| Compound | Symmetry | System | Functional | Remark | Formation energy [eV] |
|---|---|---|---|---|---|
| Ni3Al | Pm-3m | neutral nickel vacancy (V_{Ni}), μ_Ni taken from the elemental phase | r²SCAN+rVV10 on rescaled r²SCAN geometries | not checked against measurements; run without spin, though r2SCAN would give the crystal moments | 1.77 |